Computed values

SrTiV3O10 (P-1); r²SCAN+U; G 45 GPa; Young's modulus E 117 GPa
MgVO<sub>3</sub> (Cmcm); r²SCAN+U (remark: without scattering by spins); κ<sub>L</sub> along a at 300 K (BTE, r2SCAN+U) 14.74 W/m-K; b-axis κ<sub>L</sub> at 300 K from the phonon BTE with r2SCAN+U 10.12 W/m-K; κ<sub>L</sub> along c at 300 K (r2SCAN+U, phonon BTE) 14.03 W/m-K; largest eigenvalue of κ<sub>lat</sub> (r2SCAN+U, phonon BTE, T = 300 K) 14.74 W/m-K; average lattice thermal conductivity of the isotopically pure crystal at 300 K (BTE, r2SCAN+U) 13.04 W/m-K
chalcopyrite MgSnAs<sub>2</sub>; HSE06+D3; E<sub>f</sub> -0.4 eV per atom
Y2Cu2Si3 (Cmcm); DFT-r2SCAN; volume 18 Å^3/atom
La4SnBi2 (I-42d), (310) surface; r²SCAN+rVV10; specific surface energy 1.0 J/m^2
CaHoV<sub>2</sub>O<sub>6</sub> (Pc); HSE06, on the structure from r²SCAN+U; high-frequency dielectric constant 5.54
Ti<sub>3</sub>Si<sub>2</sub> (P4/mbm); DFT-r2SCAN; E<sub>f</sub> -0.8 eV per atom
ZnCrP<sub>2</sub>O<sub>7</sub> (P-1); r²SCAN+U; G 52 GPa; Young's modulus E 136 GPa
BiInS<sub>2</sub> (R-3m); r²SCAN+rVV10; total magnetic moment per atom 0.0 Bohr magnetons per atom
Sc<sub>2</sub>Sn<sub>5</sub> (Pmmn); DFT-r2SCAN; bulk elastic modulus 67 GPa
Sn3O4 (P21/c); DFT-r2SCAN; G 28 GPa; Young's modulus E 65 GPa
Ba4Ti3O10 (Fmm2); G₀W₀@r²SCAN (with r²SCAN's spin-orbit coupling added); calculated G0W0+SOC direct band gap 4.44 eV; calculated energy of the minimum direct gap above E<sub>g</sub> in G₀W₀ with SO coupling 0.28 eV
Hf<sub>3</sub>ZrC<sub>4</sub> (Pm-3m); DFT-r2SCAN; theoretical density 11.08 g/cm³; energy relative to competing phases 4 meV atom⁻¹; cohesive energy of the solid 7.97 eV per atom; total DOS at the Fermi energy 0.12 per eV per atom
TiVFe<sub>6</sub> (P4/mmm), (111) face; DFT-r2SCAN; work function φ 4.2 eV
Mg<sub>3</sub>HgTe<sub>4</sub> (R3m), temperature: 300; r²SCAN+rVV10; max. principal κ<sub>L</sub> (300 K, BTE, r2SCAN) 2.80 W/m-K; directionally averaged lattice thermal conductivity κ<sub>l</sub> at 300 K for a monoisotopic composition (Peierls–Boltzmann equation, r2SCAN) 2.35 W/m-K; Γ<sub>4ph</sub>/Γ<sub>total</sub> of heat-carrying phonons at 300 K (r2SCAN, BTE) 29.4 %; thermal-conductivity-weighted median phonon mean free path at 300 K from r2SCAN BTE calculations 21.2 nm; r2SCAN phonon thermal conductivity in the a direction at 300 K from Boltzmann transport theory 2.80 W/m-K; κ<sub>ph</sub>(300 K) parallel to b from the Peierls–Boltzmann equation at the r²SCAN level 2.80 W/m-K
NiRuF<sub>6</sub> (R-3); DFT-r2SCAN; total magnetic moment per atom 0.0 Bohr magnetons per atom